Computed values

PBEsol predicts that Mg2Zn3CdO6 (space group No. 8) has a volume per atom of 12.5 Å3/atom.
rVV10 gives GeBi2S2Te2 (space group No. 160) a volume per atom of 29.0 Å3/atom.
PBE gives Li8HfO6 (space group No. 148) a volume per atom of 9.0 Å3/atom.
PBE gives PdCr2RuP4 (space group P-3m1) (+2.4% biaxial strain in the (0001) plane) a volume per atom of 14.1 Å3/atom.